First-principles data

Within BLYP, a (11-20)-oriented Ti4C3N surface (R-3m, no. 166) (6.0 Å slab) is found to have a N(E) within ~0.2 eV of E_F of 0.467 states/eV per atom.
a (111)-oriented Cu3Ni surface (Pm-3m, no. 221) (6.1 Å slab) was studied in AM05 (remark: doubtful), where its N(E) within ~0.2 eV of E_F equals 0.444 states/eV per atom.
Within AM05, a (100)-oriented TiW4 surface (C2/m, no. 12) (6.5 Å slab) is found to have a N(E) within ~0.2 eV of E_F of 1.263 states/eV per atom.
MnFeCl4 (C2/m, no. 12) was studied in DFT-LDA, where its N(E) within ~0.2 eV of E_F equals 0.767 states/eV per atom, its spin polarisation in the vicinity of the Fermi level equals -97.90 % and its maximum atom-resolved spin moment equals 4.485 μ_B.
Within DFT (PBE), the (100) surface of CoNiGeSi (P21) (13.7 Å film) is found to have a N(E) within ~0.2 eV of E_F of 0.546 states/eV per atom.
Within WC, RhPb2 (I4/mcm, no. 140) is found to have a N(E) within ~0.2 eV of E_F of 0.574 states/eV per atom.
a (11-20)-oriented Nb3VN4 surface (P-6m2, no. 187) (7.3 Å slab) was studied in DFT (PBE), where its N(E) within ~0.2 eV of E_F equals 0.573 states/eV per atom.
a (010)-oriented hafnium digermanide surface (Cmcm, no. 63) (7.4 Å slab) was studied in DFT (PBEsol), where its N(E) within ~0.2 eV of E_F equals 0.526 states/eV per atom.
TiNiCu (I4mm, no. 107) was studied in DFT-LDA, where its N(E) within ~0.2 eV of E_F equals 0.470 states/eV per atom and its Fermi velocity averaged over the Fermi surface equals 3.587 10⁵ m/s.
Within DFT (PBEsol), a (100)-oriented Ag3Al surface (I4/mmm, no. 139) (6.0 Å slab) (remark: doubtful: the k-mesh, or the interpolation on it, may be too coarse) is found to have a N(E) within ~0.2 eV of E_F of 0.336 states/eV per atom.
Within DFT (PBE), L12 MnNi3 (Pm-3m, no. 221) (remark: doubtful) is found to have a N(E) within ~0.2 eV of E_F of 1.008 states/eV per atom and a Fermi velocity averaged over the Fermi surface of 2.389 10⁵ m/s.
Within DFT (PBE), LaNi2Si (R-3m) is found to have a N(E) within ~0.2 eV of E_F of 0.722 states/eV per atom and a Fermi velocity averaged over the Fermi surface of 4.256 10⁵ m/s.